First-principles data

Within r2SCAN on r2SCAN+rVV10 geometries, a C atom (in C5H9N2, which has no bond to the surface; bonded to H, C and N; one of 2 alike) of reacted 1,3-dimethylimidazol-2-ylidene (turned into C5H9N2 (with H from the slab, with no bond to the surface)) on amorphous SiO2 with 4.1 OH per nm² (coverage 0.69 per nm²) (remark: one small patch, and a learned potential made the glass; the surface is metastable, as it has a lower form; other products may be lower) is found to have a ground-state Bader charge of C of 0.38 e, a final-state partial charge on C from Bader analysis, including the charge of the core hole of -0.74 e and an extra electrons in the adsorbate's Bader volumes with the core hole relative to the ground state (overestimate of charge transfer) of 0.06.

A C atom (in CH3; bonded to 3 H, and to Al of the surface) of reacted GaMe3 (split into C2H6Ga (on Al) and CH3 (on Al)) on pristine Al(111) (coverage 0.91 per nm²) was studied in r2SCAN on r2SCAN+rVV10 geometries (remark: other products may be lower), where its ground-state Bader charge of C equals -0.74 e, its final-state partial charge on C from Bader analysis, including the charge of the core hole equals -1.35 e and its extra electrons in the adsorbate's Bader volumes with the core hole relative to the ground state (overestimate of charge transfer) equals 0.50.

A C atom (in C3H9Si; bonded to 3 H and Si; one of 3 alike) of reacted SiMe3F (split into C3H9Si (on Si) and F (on Si)) on bare Si(100), with buckled dimers (p(2×2)) (coverage 0.85 per nm²) was studied in r2SCAN on r2SCAN+rVV10 geometries (remark: other products may be lower), where its ground-state Bader charge of C equals -0.65 e, its final-state partial charge on C from Bader analysis, including the charge of the core hole equals -1.40 e, its extra electrons in the adsorbate's Bader volumes with the core hole relative to the ground state (overestimate of charge transfer) equals 0.60 and its highest minus lowest initial-state C 1s core-level shift (CLS) among like atoms equals 0.13 eV.

A C atom (in C6H14NSi; bonded to H, N and 2 C; one of 2 alike) of reacted SiH3(NiPr2) (split into C6H14NSi (on Ir and O), 2 × H (on Ir) and OH (with O from the slab, with no bond to the surface)) on Ir(111) with a quarter monolayer of O adsorbed at fcc hollows in a (2×2) pattern (coverage 0.98 per nm²) was studied in r2SCAN on r2SCAN+rVV10 geometries (remark: other products may be lower), where its ground-state Bader charge of C equals 0.39 e, its final-state partial charge on C from Bader analysis, including the charge of the core hole equals -0.72 e and its extra electrons in the adsorbate's Bader volumes with the core hole relative to the ground state (overestimate of charge transfer) equals 0.38.

A C atom (bonded to H and 2 C; one of 3 alike) of intact adsorbed pyridine on Ru(0001)-p(2×2)-O (θ = 1/4, hcp sites) (coverage 0.99 per nm²) was studied in r2SCAN on r2SCAN+rVV10 geometries, where its ground-state Bader charge of C equals 0.11 e, its final-state partial charge on C from Bader analysis, including the charge of the core hole equals -1.27 e, its extra electrons in the adsorbate's Bader volumes with the core hole relative to the ground state (overestimate of charge transfer) equals 0.74 and its highest minus lowest initial-state C 1s core-level shift (CLS) among like atoms equals 0.29 eV.

Within r2SCAN on r2SCAN+rVV10 geometries, a C atom (bonded to 2 H, O and C) of intact adsorbed BuOH on TiN(100) (clean surface) (coverage 0.86 per nm²) (remark: the hole is probably overscreened in this small cell) is found to have a final-state partial charge on C from Bader analysis, including the charge of the core hole of -0.64 e and an extra electrons in the adsorbate's Bader volumes with the core hole relative to the ground state (overestimate of charge transfer) of 0.64.

A C atom (bonded to 3 H and Al; one of 2 alike) of intact adsorbed AlMe2F on hydroxylated α-Al2O3(0001) (15.3 bridging OH/nm²) (coverage 0.73 per nm²) was studied in r2SCAN on r2SCAN+rVV10 geometries, where its ground-state Bader charge of C equals -0.69 e, its final-state partial charge on C from Bader analysis, including the charge of the core hole equals -1.35 e, its extra electrons in the adsorbate's Bader volumes with the core hole relative to the ground state (overestimate of charge transfer) equals 0.08 and its highest minus lowest initial-state C 1s core-level shift (CLS) among like atoms equals 0.16 eV.

Within r2SCAN on r2SCAN+rVV10 geometries, a C atom (bonded to 2 H, N and C; one of 3 alike) of intact adsorbed Hf(NEtMe)4 on clean (-111)-oriented monoclinic ZrO2 surface (coverage 0.75 per nm²) is found to have a ground-state Bader charge of C of 0.41 e, a final-state partial charge on C from Bader analysis, including the charge of the core hole of -0.73 e, an extra electrons in the adsorbate's Bader volumes with the core hole relative to the ground state (overestimate of charge transfer) of 0.16 and a highest minus lowest initial-state C 1s core-level shift (CLS) among like atoms of 0.17 eV.

A complex of an interstitial nitrogen atom and an interstitial hydrogen atom in 4H-carborundum (4H polytype, charge 0, on the C site with 4 Si at 1.88 to 1.90 Å) was studied in r2SCAN meta-GGA, where its atoms-in-molecules (AIM) charge of one carbon atom 0.8 Å from the defect's center equals -0.90 e, its atoms-in-molecules (AIM) charge of one silicon atom 1.6 Å from the defect's center equals 2.83 e, its mean Bader charge on 2 Si atoms at 2.2 Å from the defect centre equals 2.75 e, its mean Bader charge on 2 C atoms at 2.5 Å from the defect centre equals -2.72 e, its atoms-in-molecules (AIM) charge of one silicon atom 2.6 Å from the defect's center equals 2.84 e and its mean Bader charge on 2 C atoms at 3.0 Å from the defect centre equals -2.73 e.

Within r2SCAN on r2SCAN+rVV10 geometries, a C atom (bonded to 3 H and Al; one of 2 alike) of intact adsorbed AlMe2(OiPr) on O-covered Mo(110) (0.50 ML, threefold sites, 2×1) (coverage 0.89 per nm²) (remark: at best metastable, as a reacted form is lower; the hole is probably overscreened in this small cell) is found to have a final-state partial charge on C from Bader analysis, including the charge of the core hole of -1.35 e and an extra electrons in the adsorbate's Bader volumes with the core hole relative to the ground state (overestimate of charge transfer) of 0.25.

A C atom (in CH3Zn; bonded to 3 H and Zn) of reacted ZnMe2 (split into CH3Zn (on Cu) and CH3 (on Cu)) on pristine Cu(111) (coverage 1.14 per nm²) was studied in r2SCAN on r2SCAN+rVV10 geometries (remark: other products may be lower), where its ground-state Bader charge of C equals -0.38 e.

A C atom (bonded to H and 2 O) of intact adsorbed HCOOH on bare Ge(100), with buckled dimers (p(2×2)) (coverage 0.78 per nm²) was studied in r2SCAN on r2SCAN+rVV10 geometries, where its ground-state Bader charge of C equals 1.62 e.

A C atom (in C4H11NSi; bonded to 3 H and Si) of reacted SiMe3(NMe2) (split into C4H11NSi (on N and Si), H (on N) and CH3 (on Si)) on bare β-Si3N4(0001) (coverage 0.67 per nm²) was studied in r2SCAN on r2SCAN+rVV10 geometries (remark: the surface is metastable, as it has a lower form; other products may be lower), where its ground-state Bader charge of C equals -0.69 e, its final-state partial charge on C from Bader analysis, including the charge of the core hole equals -1.40 e and its extra electrons in the adsorbate's Bader volumes with the core hole relative to the ground state (overestimate of charge transfer) equals 0.21.

A C atom (in C2H5S; bonded to 2 H, C and S) of the adsorbed product of the step OH* + EtSH → SEt* + H2O on hydroxyl-covered wurtzite-type ZnO(0001) bearing 5.6 bridge-bonded OH groups per square nanometer (coverage 0.92 per nm²) was studied in r2SCAN on r2SCAN+rVV10 geometries (remark: the slab has an unscreened polarization field; the product may have lower forms), where its ground-state Bader charge of C equals -0.06 e, its final-state partial charge on C from Bader analysis, including the charge of the core hole equals -1.06 e and its extra electrons in the adsorbate's Bader volumes with the core hole relative to the ground state (overestimate of charge transfer) equals 0.25.

A C atom (in C2H5S; bonded to 3 H and C) of reacted EtSH (split into C2H5S (on Ga) and H (on O)) on bare β-Ga2O3(010) (coverage 0.73 per nm²) was studied in r2SCAN on r2SCAN+rVV10 geometries (remark: the surface is metastable, as it has a lower form; other products may be lower), where its ground-state Bader charge of C equals -0.01 e, its final-state partial charge on C from Bader analysis, including the charge of the core hole equals -1.08 e and its extra electrons in the adsorbate's Bader volumes with the core hole relative to the ground state (overestimate of charge transfer) equals 0.17.

A C atom (bonded to 3 H and C) of intact adsorbed EtSH on pristine W(110) (coverage 0.88 per nm²) was studied in r2SCAN on r2SCAN+rVV10 geometries (remark: at best metastable, as a reacted form is lower), where its ground-state Bader charge of C equals 0.03 e.